Simulation summary

amorphous InGaZnO4 generated with a cooling rate of 3 K/ps, O atom (neighbours Ga at 1.88 Å (which has 4 O), Ga at 1.88 Å (5 O), In at 2.07 Å (5 O); 3.93 Å from the defect) at an O vacancy (charge 0; the missing O was bonded to 2 In, 1 Ga and 1 Zn; nearest metals Zn at 1.5 Å, In at 1.9 Å, Ga at 2.1 Å, In at 3.0 Å and Ga at 3.6 Å), convolved with a 1 eV broadening function, energies calibrated on the observed peak of ZnO by r²SCAN with half a core hole (remark: not checked against measurements; a learned potential made the glass; includes a lasting rearrangement of the glass) -> absolute height of the 1st of 2 peaks in the oxygen K-edge absorption spectrum 1.55 Mb, cross section at the 2nd of 2 maxima in the O K-edge NEXAFS 0.41 Mb
amorphous In-Ga-Zn-O (In:Ga:Zn = 3:2:1), O atom (neighbours Ga at 1.83 Å (which has 4 O), Zn at 1.86 Å (4 O), In at 2.17 Å (6 O); 2.95 Å from the defect) at an O vacancy (charge 0; the missing O was bonded to 2 In and 1 Zn; nearest metals In at 1.6 Å, In at 2.3 Å, Ga at 2.8 Å, Zn at 2.9 Å and Ga at 3.4 Å), convolved with a 1 eV broadening function, energies calibrated on the observed peak of ZnO by LAK with a full core hole on r²SCAN geometries (remark: not checked against measurements; a learned potential made the glass) -> absolute height of the 1st of 4 peaks in the oxygen K-edge absorption spectrum 1.07 Mb, cross section at the 2nd of 4 maxima in the O K-edge NEXAFS 0.84 Mb, photoabsorption cross-section σ at the 3rd of 4 O K-edge peaks 0.41 Mb, peak absorption cross section σ_peak at the oxygen K edge (4th peak out of 4) 0.36 Mb
amorphous In-Ga-Zn oxide (In:Ga:Zn = 2:3:1), O atom (neighbours Ga at 1.90 Å (which has 3 O), Zn at 1.94 Å (4 O), In at 2.13 Å (5 O); 1.94 Å from the defect) at an O vacancy (charge 0; the missing O was bonded to 2 In, 1 Ga and 1 Zn; nearest metals Ga at 1.6 Å, In at 1.7 Å, Zn at 2.1 Å, In at 2.5 Å and In at 3.5 Å), 1 eV broadening, energy scale calibrated to ZnO's measured peak by r²SCAN with half a core hole (remark: not checked against measurements; a learned potential made the glass) -> absolute height of the 1st of 4 peaks in the oxygen K-edge absorption spectrum 1.02 Mb, cross section at the 2nd of 4 maxima in the O K-edge NEXAFS 1.00 Mb, photoabsorption cross-section σ at the 3rd of 4 O K-edge peaks 0.63 Mb, peak absorption cross section σ_peak at the oxygen K edge (4th peak out of 4) 0.40 Mb
amorphous In-Ga-Zn-O (In:Ga:Zn = 1:4:1), O atom (neighbours Ga at 1.94 Å (which has 4 O), Ga at 1.95 Å (4 O), Ga at 2.06 Å (5 O), Zn at 2.31 Å (5 O)), defect-free, melt-quenched sample 1, broadened by 1 eV, energy scale aligned to the experimental peak of ZnO by r²SCAN with a full core hole (remark: not checked against measurements; a learned potential made the glass) -> σ_abs at the only O K-edge peak 1.57 Mb
amorphous gallium zinc oxide with an atomic Ga:Zn ratio of 2:1, O atom (neighbours Ga at 1.84 Å (which has 4 O), Ga at 1.86 Å (4 O), Zn at 1.91 Å (4 O)), defect-free, melt-quenched sample 1, broadened by 1 eV, energy scale aligned to the experimental peak of ZnO by LAK with a full core hole on r²SCAN geometries (remark: not checked against measurements; a learned potential made the glass) -> σ_abs at the only O K-edge peak 1.21 Mb
amorphous In-Ga oxide (In:Ga = 1:2), O atom (neighbours Ga at 1.81 Å (which has 4 O), Ga at 1.83 Å (4 O), In at 2.21 Å (5 O)), defect-free, quenched sample 3, 1 eV broadening, energy scale calibrated to ZnO's measured peak by LAK with a full core hole on r²SCAN geometries (remark: not checked against measurements; a learned potential made the glass) -> absolute height of the 1st of 2 peaks in the oxygen K-edge absorption spectrum 1.25 Mb, cross section at the 2nd of 2 maxima in the O K-edge NEXAFS 0.63 Mb
amorphous indium gallium oxide with an atomic In:Ga ratio of 1:5, O atom (neighbours Ga at 1.82 Å (which has 4 O), Ga at 1.86 Å (5 O), Ga at 2.10 Å (5 O); 2.21 Å from the defect) at an O vacancy (charge +2; the missing O was bonded to 3 Ga; nearest metals Ga at 2.0 Å, Ga at 2.0 Å, Ga at 2.3 Å, Ga at 2.8 Å and Ga at 3.0 Å), convolved with a 1 eV broadening function, energies calibrated on the observed peak of ZnO by LAK with a full core hole on r²SCAN geometries (remark: not checked against measurements; a learned potential made the glass) -> absolute height of the 1st of 3 peaks in the oxygen K-edge absorption spectrum 0.94 Mb, cross section at the 2nd of 3 maxima in the O K-edge NEXAFS 0.91 Mb, photoabsorption cross-section σ at the 3rd of 3 O K-edge peaks 0.48 Mb